When Y2O (P-3m1) (in the Sc2O lattice) is calculated with DFT (r2SCAN), the density of states within about 0.2 eV of the Fermi level is 0.789 states/eV per atom, the mean Fermi velocity is 2.577 10⁵ m/s, the shear modulus (Hill average) is 32.37 GPa, the Young's modulus (Hill average) is 91.76 GPa, the elastic constant C11 is 304.8 GPa and the elastic constant C12 is 107.9 GPa. We ran PET-OMAD-S+D3(BJ) (machine-learned potential) on γ-InSe (R3m) (uniaxial strain ε = +1% along [1-100]) and found that its volume is 27.4 Å³/atom. We ran PET-OMat-S (machine-learned potential) on Zn2PdK2Cl8 (C2/m) and found that its volume is 32.5 Å³/atom. We ran TM on V3CoGaTe8 (R3m) (remark: doubtful: the cell's symmetry or starting geometry may have kept it from a lower structure) and found that its density of states within about 0.4 eV of the Fermi level is 0.377 states/eV per atom, its spin polarisation near the Fermi level is 52.42 % and its largest spin moment on one atom is 1.507 μB. When PtCa8 (Fm-3m) is calculated with SG4, the bulk modulus is 20 GPa. We ran DD-r²SCANH on C6H6N2O5 (P21/c) (4 GPa) and found that its theoretical smallest direct gap is 5.771 eV. When RhPdIn2 (Fm-3m) is calculated with DFT (r2SCAN), the lattice constant a is 6.473 Å, the density is 10.75 g/cm³ and the mean distance to the nearest neighbour is 2.803 Å. We ran HISS on TaGe2 (Pnma) and found that its density of states within about 0.4 eV of the Fermi level is 0.343 states/eV per atom. We ran hybrid DFT (HSE06) on AlCu2Ti3 (P4/mmm) and found that its lowest optical phonon at the zone centre (negative if imaginary) is 97.35 cm⁻¹. When Ga2B2NAs3 (Amm2) is calculated with vdW-DF3-opt1, the energy of formation is 0.11 eV/atom. When Pd2PtLi (P4/mmm) (in the MgPtPd2 lattice) is calculated with DFT-PBEsol, the elastic constant C13 is 98.16 GPa, the elastic constant C33 is 166.2 GPa, the elastic constant C44 is 72.15 GPa, the Poisson's ratio (Hill average) is 0.309, the longitudinal speed of sound in a polycrystal is 3.949 km/s and the transverse speed of sound in a polycrystal is 2.078 km/s. When MoSi2C3 (Cmc21) is calculated with DFT-PBEsol, the density of states within about 0.4 eV of the Fermi level is 0.406 states/eV per atom. We ran HSE06+D3(BJ) on C22H15Br2O6P (P1) (remark: doubtful: it includes the strain energy of another functional's geometry) and found that its energy of formation is -0.28 eV/atom. When BiCaSe2F (P4/nmm) is calculated with MS2, the onset of strong absorption (10 per μm) is 0.981 eV, the reflectance at 589 nm is 48.42 %, the refractive index at 589 nm is 2.678, the extinction coefficient at 589 nm is 2.691, the refractive index at 193 nm is 1.540 and the extinction coefficient at 193 nm is 1.700. We ran DFT-PBEsol on Ni7LuCa2P3 (I-4m2) and found that its density is 6.818 g/cm³, its mean distance to the nearest neighbour is 2.384 Å, its lattice constant a is 3.848 Å, its lattice constant c is 24.97 Å and its mean distance from the Ni site to its first shell of neighbours is 2.437 Å. We ran DFT-PBEsol on Pd2TiZr (P4/mmm) and found that its volume is 16.6 Å³/atom.